First-principles data

DFT (PBEsol) gives Rh₅Ge₃ in Cmmm (constrained to the Rh₅Sn₃ lattice) a lowest optical phonon at the zone centre (negative if imaginary) of -89.63 cm⁻¹.

PET-OMAD-S+D3(BJ) (machine-learned potential) predicts that Sc2InYN4 in P4mm (remark: without LO-TO splitting) has a highest zone-center phonon frequency of 622 cm-1.

HSE06 hybrid DFT gives Li₃PO₄ in P-43m a density of 1.567 g/cm³, a mean distance to the nearest neighbour of 1.721 Å, a lattice constant a of 4.969 Å and a mean distance from the O site to its first shell of neighbours of 1.535 Å. Measurements on Li3PO4 (lithiophosphate, Pmn21) find a density of 2.48 g/cm³ (X-ray).

DFT (PBEsol) predicts that SrMgO₂ in P4/nmm has a calculated band gap of 3.16 eV.